Calculated properties

Within GGA-PBEsol, orthorhombic ScMnAl (Imma) is found to have a magnetic moment of 0.0 μB/atom. Within r²SCAN, tetragonal FeNi$_4$Cd$_3$ (P4/mmm) is found to have a magnetic moment of 0.5 μB/atom.